Simulation summary

bare Ru(0001) surface, reaction HfCp2Me2 → C12H15Hf* + H* (by C-H scission; HfCp2Me2 = bis(cyclopentadienyl)dimethylhafnium) at a full inhibitor layer of butanethiol (bound by BuSH → C4H9S* + ½ H2; 5.7 per nm²), less one molecule per cell,, 1.57 nm² cell / r²SCAN+rVV10 (remark: not checked against measurements; an unconfirmed saddle; the inhibitors move aside, over an unknown barrier) / apparent barrier (transition state vs. separated reactants) 1.12 eV / activation barrier relative to the adsorbed state 1.77 eV / change in transition-state energy due to the inhibitor (inhibited − uninhibited, most favorable site on each) 2.50 eV
amorphous HfO2 with 6.7 OH/nm², reaction O-H* + HfCp(NMe2)3 → O-Hf(C5H5)(NMe2)2* + HNMe2 (HfCp(NMe2)3 = (cyclopentadienyl)tris(dimethylamido)hafnium) at a full inhibitor layer of 1,2,4-triazole (bound by triazole + OH* → C2H2N3* + H2O; 4.2 per nm²), less one molecule per cell,, 1.19 nm² cell / optB88-vdW//r²SCAN+rVV10 (remark: not checked against measurements; a surface atom is drawn up, over an unknown barrier; from a constrained structure, not a true saddle; one patch of a glass that a learned potential made; the top may be a constrained point on the way into the layer) / apparent barrier (transition state vs. separated reactants) 0.02 eV / change in transition-state energy due to the inhibitor (inhibited − uninhibited, most favorable site on each) 1.76 eV